Relaxed structures from a DFT study of NH3 adsorbed on Ru(10-15) precovered with 8.9 NH per nm²

They can include metastable forms and reference structures, such as a clean host or a free molecule. Learned potentials proposed many of the starting structures, and made any amorphous part.

A slab (H15N13Ru80), relaxed in rev-vdW-DF2 with the first 40 atoms held:
108
Lattice="12.5651 0 0 -1.1695 10.7792 0 0 0 25" pbc="T T F"
Ru 6.883 0.747 6
Ru 6.591 3.442 6
Ru 6.299 6.136 6
Ru 6.006 8.831 6
Ru 0.308 0.034 6.134
Ru 0.016 2.728 6.134
Ru -0.276 5.423 6.134
Ru -0.569 8.118 6.134
Ru 4.544 1.856 6.803
Ru 4.252 4.551 6.803
Ru 3.96 7.246 6.803
Ru 3.667 9.941 6.803
Ru 10.535 1.143 6.937
Ru 10.242 3.838 6.937
Ru 9.95 6.533 6.937
Ru 9.657 9.227 6.937
Ru 2.498 0.271 7.607
Ru 2.205 2.966 7.607
Ru 1.913 5.661 7.607
Ru 1.621 8.355 7.607
Ru 8.196 2.252 7.741
Ru 7.903 4.947 7.741
Ru 7.611 7.642 7.741
Ru 7.318 10.337 7.741
Ru 0.159 1.381 8.411
Ru -0.134 4.075 8.411
Ru -0.426 6.77 8.411
Ru -0.718 9.465 8.411
Ru 6.149 0.667 8.544
Ru 5.857 3.362 8.544
Ru 5.564 6.057 8.544
Ru 5.272 8.752 8.544
Ru 10.385 2.49 9.214
Ru 10.092 5.185 9.214
Ru 9.8 7.88 9.214
Ru 9.508 10.574 9.214
Ru 3.81 1.777 9.348
Ru 3.518 4.471 9.348
Ru 3.225 7.166 9.348
Ru 2.933 9.861 9.348
Ru 8.355 0.899 10.036
Ru 8.043 3.599 9.993
Ru 7.78 6.297 10.005
Ru 7.472 8.989 10.008
Ru 1.767 0.165 10.118
Ru 1.462 2.901 10.113
Ru 1.185 5.565 10.112
Ru 0.881 8.29 10.125
Ru 5.971 2.014 10.782
Ru 5.683 4.701 10.76
Ru 5.4 7.417 10.8
Ru 5.113 10.079 10.792
Ru 11.957 1.295 10.928
Ru 11.706 3.991 10.924
Ru 11.391 6.682 10.918
Ru 11.116 9.391 10.936
Ru 3.916 0.458 11.643
Ru 3.58 3.103 11.567
Ru 3.329 5.822 11.623
Ru 3.041 8.456 11.563
Ru 9.641 2.382 11.848
Ru 9.109 7.763 11.846
Ru 8.771 10.53 11.815
Ru 9.386 5.123 11.884
Ru 1.591 1.564 12.291
Ru 1.43 4.229 12.338
Ru 1.052 6.926 12.341
Ru 0.88 9.657 12.425
Ru 7.444 0.837 12.536
Ru 7.232 3.519 12.468
Ru 6.873 6.153 12.502
Ru 6.605 8.896 12.605
Ru 12.187 0.021 13.183
Ru 11.912 2.597 13.193
N 8.451 9.105 13.183
Ru 5.329 1.988 13.337
N 9.011 3.689 13.255
Ru 4.98 4.655 13.305
Ru 11.675 5.399 13.276
Ru 11.383 7.998 13.257
N 10.496 1.141 13.422
N 9.841 6.521 13.373
Ru 4.77 7.298 13.422
Ru 4.409 10.066 13.414
N 2.396 10.466 13.562
N 0.377 4.033 14.046
H 8.826 9.168 14.141
N -0.296 9.592 14.079
H 9.887 1.077 14.247
H 9.422 3.714 14.199
H 9.291 6.463 14.239
N 0.177 6.84 14.208
H 3.238 0.369 14.268
N 6.527 0.806 14.397
N 6.032 6.003 14.352
N 5.629 8.84 14.372
H 2.369 7.009 14.551
N 4.921 3.305 14.711
H 0.867 4.082 14.945
N 3.269 7.141 15.038
H 0.185 9.627 14.986
H 0.431 6.892 15.204
H 6.367 6.008 15.324
H 6.026 8.918 15.317
H 6.854 0.835 15.369
H 5.517 3.399 15.547
H 3.233 8.008 15.582
H 3.442 6.339 15.651

A slab (H15N13Ru80), relaxed in rev-vdW-DF2 with the first 40 atoms held:
108
Lattice="12.5651 0 0 -1.1695 10.7792 0 0 0 25" pbc="T T F"
Ru 6.883 0.747 6
Ru 6.591 3.442 6
Ru 6.299 6.136 6
Ru 6.006 8.831 6
Ru 0.308 0.034 6.134
Ru 0.016 2.728 6.134
Ru -0.276 5.423 6.134
Ru -0.569 8.118 6.134
Ru 4.544 1.856 6.803
Ru 4.252 4.551 6.803
Ru 3.96 7.246 6.803
Ru 3.667 9.941 6.803
Ru 10.535 1.143 6.937
Ru 10.242 3.838 6.937
Ru 9.95 6.533 6.937
Ru 9.657 9.227 6.937
Ru 2.498 0.271 7.607
Ru 2.205 2.966 7.607
Ru 1.913 5.661 7.607
Ru 1.621 8.355 7.607
Ru 8.196 2.252 7.741
Ru 7.903 4.947 7.741
Ru 7.611 7.642 7.741
Ru 7.318 10.337 7.741
Ru 0.159 1.381 8.411
Ru -0.134 4.075 8.411
Ru -0.426 6.77 8.411
Ru -0.718 9.465 8.411
Ru 6.149 0.667 8.544
Ru 5.857 3.362 8.544
Ru 5.564 6.057 8.544
Ru 5.272 8.752 8.544
Ru 10.385 2.49 9.214
Ru 10.092 5.185 9.214
Ru 9.8 7.88 9.214
Ru 9.508 10.574 9.214
Ru 3.81 1.777 9.348
Ru 3.518 4.471 9.348
Ru 3.225 7.166 9.348
Ru 2.933 9.861 9.348
Ru 8.356 0.9 10.008
Ru 8.045 3.6 9.989
Ru 7.775 6.302 10.007
Ru 7.474 8.989 10.012
Ru 1.761 0.18 10.116
Ru 1.452 2.898 10.116
Ru 1.179 5.569 10.113
Ru 0.889 8.287 10.112
Ru 5.972 2.018 10.774
Ru 5.682 4.702 10.76
Ru 5.4 7.417 10.8
Ru 5.126 10.086 10.783
Ru 11.976 1.297 10.931
Ru 11.711 3.997 10.928
Ru 11.382 6.685 10.928
Ru 11.125 9.39 10.931
Ru 3.904 0.453 11.607
Ru 3.582 3.097 11.554
Ru 3.327 5.828 11.611
Ru 3.023 8.485 11.593
Ru 9.664 2.396 11.888
Ru 9.375 5.119 11.888
Ru 9.096 7.778 11.852
Ru 8.799 10.526 11.855
Ru 1.437 4.247 12.336
Ru 1.046 6.93 12.341
Ru 0.851 9.627 12.335
Ru 1.688 1.551 12.371
Ru 7.438 0.856 12.53
Ru 7.241 3.518 12.456
Ru 6.864 6.148 12.508
Ru 6.597 8.895 12.633
N 8.446 9.096 13.209
Ru 12.238 0.014 13.268
Ru 5.263 1.928 13.315
Ru 11.954 2.61 13.266
N 9.002 3.702 13.278
Ru 4.972 4.632 13.298
Ru 11.642 5.402 13.273
Ru 11.363 8.001 13.269
Ru 4.43 10.068 13.334
N 10.412 1.126 13.371
N 9.821 6.524 13.375
Ru 4.753 7.285 13.415
N 0.367 4.129 14.031
N -0.215 9.519 14.033
H 9.871 1.067 14.242
N 0.761 1.448 14.166
H 9.41 3.742 14.224
H 9.274 6.465 14.242
N 0.151 6.833 14.204
H 8.823 9.135 14.167
N 6.501 0.776 14.364
N 6.01 5.987 14.354
N 5.585 8.821 14.385
H 2.349 6.949 14.557
N 4.867 3.26 14.679
H 0.848 4.16 14.936
H 0.252 9.581 14.944
N 3.258 7.04 15.038
H 1.186 1.5 15.1
H 0.377 6.867 15.207
H 6.825 0.77 15.338
H 6.348 6.01 15.324
H 5.945 8.898 15.345
H 5.452 3.32 15.527
H 3.442 6.188 15.576
H 3.235 7.855 15.659

A slab (H15N13Ru80), relaxed in rev-vdW-DF2 with the first 40 atoms held:
108
Lattice="12.5651 0 0 -1.1695 10.7792 0 0 0 25" pbc="T T F"
Ru 6.883 0.747 6
Ru 6.591 3.442 6
Ru 6.299 6.136 6
Ru 6.006 8.831 6
Ru 0.308 0.034 6.134
Ru 0.016 2.728 6.134
Ru -0.276 5.423 6.134
Ru -0.569 8.118 6.134
Ru 4.544 1.856 6.803
Ru 4.252 4.551 6.803
Ru 3.96 7.246 6.803
Ru 3.667 9.941 6.803
Ru 10.535 1.143 6.937
Ru 10.242 3.838 6.937
Ru 9.95 6.533 6.937
Ru 9.657 9.227 6.937
Ru 2.498 0.271 7.607
Ru 2.205 2.966 7.607
Ru 1.913 5.661 7.607
Ru 1.621 8.355 7.607
Ru 8.196 2.252 7.741
Ru 7.903 4.947 7.741
Ru 7.611 7.642 7.741
Ru 7.318 10.337 7.741
Ru 0.159 1.381 8.411
Ru -0.134 4.075 8.411
Ru -0.426 6.77 8.411
Ru -0.718 9.465 8.411
Ru 6.149 0.667 8.544
Ru 5.857 3.362 8.544
Ru 5.564 6.057 8.544
Ru 5.272 8.752 8.544
Ru 10.385 2.49 9.214
Ru 10.092 5.185 9.214
Ru 9.8 7.88 9.214
Ru 9.508 10.574 9.214
Ru 3.81 1.777 9.348
Ru 3.518 4.471 9.348
Ru 3.225 7.166 9.348
Ru 2.933 9.861 9.348
Ru 8.339 0.91 9.994
Ru 8.069 3.601 10.004
Ru 7.748 6.293 10.008
Ru 7.481 8.991 10.021
Ru 1.757 0.208 10.12
Ru 1.486 2.871 10.105
Ru 1.18 5.604 10.116
Ru 0.885 8.268 10.123
Ru 5.979 2.009 10.769
Ru 5.677 4.72 10.795
Ru 5.391 7.397 10.785
Ru 5.107 10.11 10.778
Ru 11.997 1.29 10.924
Ru 11.687 3.992 10.916
Ru 11.398 6.704 10.932
Ru 11.085 9.386 10.931
Ru 3.892 0.426 11.561
Ru 3.63 3.131 11.645
Ru 3.322 5.814 11.642
Ru 3.058 8.567 11.567
Ru 9.062 7.83 11.829
Ru 8.771 10.47 11.831
Ru 9.68 2.438 11.873
Ru 9.389 5.078 11.87
Ru 1.707 1.531 12.337
Ru 1.333 4.208 12.327
Ru 1.137 6.96 12.389
Ru 0.747 9.631 12.357
Ru 7.532 0.827 12.482
Ru 7.149 3.485 12.514
Ru 6.944 6.213 12.495
Ru 6.561 8.892 12.51
N 9.319 0.998 13.235
N 8.736 6.416 13.227
Ru 11.294 8.091 13.179
Ru 11.026 10.692 13.185
Ru 5.285 1.963 13.321
Ru 11.969 2.699 13.277
Ru 11.674 5.295 13.263
Ru 4.466 10.033 13.33
N 10.13 3.822 13.37
Ru 5.099 4.62 13.405
N 9.606 9.227 13.411
N 2.796 6.588 13.485
Ru 4.693 7.346 13.451
N 0.669 1.34 14.062
N -0.007 6.9 14.079
H 9.728 1.016 14.181
H 9.589 3.763 14.241
N 0.488 4.137 14.184
H 9.145 6.48 14.171
H 8.991 9.165 14.232
H 2.706 5.914 14.264
N 6.306 3.352 14.379
N 5.708 8.799 14.364
N 1.454 9.647 14.441
H 2.016 8.803 14.608
N 5.183 0.565 14.704
H 2.062 10.457 14.654
N 4.916 5.904 14.83
H 1.141 1.459 14.966
H 0.474 6.875 14.986
H 0.89 4.158 15.131
H 0.63 9.635 15.052
H 6.642 3.373 15.349
H 6.076 8.828 15.321
H 5.731 0.655 15.572
H 5.622 6.003 15.574

A slab (H15N13Ru80), relaxed in rev-vdW-DF2 with the first 40 atoms held:
108
Lattice="12.5651 0 0 -1.1695 10.7792 0 0 0 25" pbc="T T F"
Ru 6.883 0.747 6
Ru 6.591 3.442 6
Ru 6.299 6.136 6
Ru 6.006 8.831 6
Ru 0.308 0.034 6.134
Ru 0.016 2.728 6.134
Ru -0.276 5.423 6.134
Ru -0.569 8.118 6.134
Ru 4.544 1.856 6.803
Ru 4.252 4.551 6.803
Ru 3.96 7.246 6.803
Ru 3.667 9.941 6.803
Ru 10.535 1.143 6.937
Ru 10.242 3.838 6.937
Ru 9.95 6.533 6.937
Ru 9.657 9.227 6.937
Ru 2.498 0.271 7.607
Ru 2.205 2.966 7.607
Ru 1.913 5.661 7.607
Ru 1.621 8.355 7.607
Ru 8.196 2.252 7.741
Ru 7.903 4.947 7.741
Ru 7.611 7.642 7.741
Ru 7.318 10.337 7.741
Ru 0.159 1.381 8.411
Ru -0.134 4.075 8.411
Ru -0.426 6.77 8.411
Ru -0.718 9.465 8.411
Ru 6.149 0.667 8.544
Ru 5.857 3.362 8.544
Ru 5.564 6.057 8.544
Ru 5.272 8.752 8.544
Ru 10.385 2.49 9.214
Ru 10.092 5.185 9.214
Ru 9.8 7.88 9.214
Ru 9.508 10.574 9.214
Ru 3.81 1.777 9.348
Ru 3.518 4.471 9.348
Ru 3.225 7.166 9.348
Ru 2.933 9.861 9.348
Ru 8.355 0.905 10.009
Ru 8.049 3.6 10.004
Ru 7.771 6.296 10.008
Ru 7.464 8.99 10.003
Ru 1.765 0.184 10.117
Ru 1.46 2.894 10.112
Ru 1.18 5.576 10.117
Ru 0.875 8.285 10.113
Ru 5.982 2.019 10.781
Ru 5.694 4.702 10.776
Ru 5.397 7.41 10.78
Ru 5.108 10.091 10.777
Ru 11.98 1.298 10.931
Ru 11.708 3.998 10.934
Ru 11.395 6.689 10.93
Ru 11.126 9.389 10.935
Ru 3.927 0.443 11.619
Ru 3.592 3.102 11.564
Ru 3.343 5.832 11.621
Ru 3.007 8.49 11.564
Ru 9.676 2.396 11.879
Ru 9.38 5.126 11.878
Ru 9.091 7.787 11.88
Ru 8.797 10.516 11.882
Ru 1.436 4.242 12.325
Ru 0.854 9.631 12.331
Ru 1.691 1.551 12.367
Ru 1.105 6.94 12.368
Ru 7.416 0.802 12.543
Ru 7.239 3.511 12.488
Ru 6.835 6.195 12.538
Ru 6.655 8.903 12.488
Ru 12.245 0.018 13.276
Ru 5.293 1.921 13.343
Ru 11.965 2.614 13.265
N 9.016 3.705 13.261
Ru 4.992 4.654 13.328
Ru 11.655 5.403 13.262
Ru 4.71 7.311 13.343
Ru 11.379 8 13.27
N 8.431 9.096 13.263
Ru 4.397 10.043 13.332
N 10.415 1.132 13.372
N 9.828 6.521 13.371
N 0.371 4.136 14.018
N -0.203 9.521 14.032
H 9.88 1.074 14.247
N 0.776 1.453 14.165
H 9.421 3.75 14.208
H 9.294 6.463 14.247
N 0.184 6.832 14.165
H 8.835 9.139 14.211
N 6.517 0.701 14.386
N 5.94 6.09 14.384
N 4.938 3.266 14.715
N 4.337 8.652 14.698
H 0.952 4.237 14.893
H 0.298 9.569 14.926
H 1.191 1.52 15.102
H 0.584 6.864 15.11
H 6.853 0.729 15.356
H 6.281 6.113 15.352
H 5.558 3.335 15.536
H 4.885 8.724 15.568
H 3.108 3.995 15.675
H 2.682 5.564 15.782
N 2.372 4.621 16.042
H 2.388 4.564 17.062

A slab (H15N13Ru80), relaxed in rev-vdW-DF2 with the first 40 atoms held:
108
Lattice="12.5651 0 0 -1.1695 10.7792 0 0 0 25" pbc="T T F"
Ru 6.883 0.747 6
Ru 6.591 3.442 6
Ru 6.299 6.136 6
Ru 6.006 8.831 6
Ru 0.308 0.034 6.134
Ru 0.016 2.728 6.134
Ru -0.276 5.423 6.134
Ru -0.569 8.118 6.134
Ru 4.544 1.856 6.803
Ru 4.252 4.551 6.803
Ru 3.96 7.246 6.803
Ru 3.667 9.941 6.803
Ru 10.535 1.143 6.937
Ru 10.242 3.838 6.937
Ru 9.95 6.533 6.937
Ru 9.657 9.227 6.937
Ru 2.498 0.271 7.607
Ru 2.205 2.966 7.607
Ru 1.913 5.661 7.607
Ru 1.621 8.355 7.607
Ru 8.196 2.252 7.741
Ru 7.903 4.947 7.741
Ru 7.611 7.642 7.741
Ru 7.318 10.337 7.741
Ru 0.159 1.381 8.411
Ru -0.134 4.075 8.411
Ru -0.426 6.77 8.411
Ru -0.718 9.465 8.411
Ru 6.149 0.667 8.544
Ru 5.857 3.362 8.544
Ru 5.564 6.057 8.544
Ru 5.272 8.752 8.544
Ru 10.385 2.49 9.214
Ru 10.092 5.185 9.214
Ru 9.8 7.88 9.214
Ru 9.508 10.574 9.214
Ru 3.81 1.777 9.348
Ru 3.518 4.471 9.348
Ru 3.225 7.166 9.348
Ru 2.933 9.861 9.348
Ru 8.339 0.906 9.995
Ru 8.069 3.599 10.022
Ru 7.758 6.293 9.993
Ru 7.48 8.99 10.003
Ru 1.752 0.2 10.144
Ru 1.481 2.875 10.127
Ru 1.174 5.596 10.13
Ru 0.87 8.263 10.106
Ru 5.977 2.002 10.781
Ru 5.686 4.716 10.779
Ru 5.387 7.398 10.781
Ru 5.093 10.102 10.784
Ru 12.004 1.315 10.917
Ru 11.671 3.989 10.922
Ru 11.414 6.685 10.931
Ru 11.106 9.387 10.925
Ru 3.895 0.436 11.575
Ru 3.64 3.132 11.635
Ru 3.327 5.794 11.56
Ru 3.114 8.523 11.644
Ru 9.648 2.434 11.833
Ru 9.358 5.08 11.835
Ru 9.084 7.821 11.868
Ru 8.8 10.486 11.861
Ru 1.707 1.554 12.356
Ru 1.33 4.249 12.357
Ru 1.076 6.913 12.412
Ru 7.542 0.814 12.473
Ru 7.146 3.496 12.517
Ru 6.955 6.217 12.474
Ru 6.572 8.895 12.514
Ru 0.785 9.652 12.494
N 9.319 1.028 13.239
Ru 11.886 2.711 13.179
Ru 11.597 5.295 13.174
N 8.733 6.387 13.239
Ru 5.299 1.978 13.345
Ru 5.05 4.618 13.338
Ru 4.787 7.327 13.348
Ru 11.32 8.092 13.29
N 2.079 8.379 13.333
Ru 11.065 10.728 13.257
N 10.18 3.828 13.416
N 9.519 9.223 13.362
Ru 4.5 10.054 13.359
N 0.627 1.53 14.061
N -0.025 6.726 14.12
H 9.736 1.096 14.18
H 9.567 3.749 14.236
H 9.15 6.407 14.182
H 8.981 9.175 14.237
H 2.374 8.432 14.318
N -0.243 9.551 14.257
N 6.276 3.409 14.383
N 5.701 8.797 14.391
N 2.009 4.31 14.454
H 2.534 3.447 14.639
N 5.288 0.6 14.727
H 2.653 5.094 14.653
N 4.645 5.942 14.729
H 1.082 1.477 14.98
H 0.429 6.868 15.032
H 1.183 4.348 15.058
H 0.181 9.606 15.193
H 6.064 8.833 15.35
H 6.604 3.436 15.356
H 5.849 0.701 15.585
H 5.203 5.986 15.593
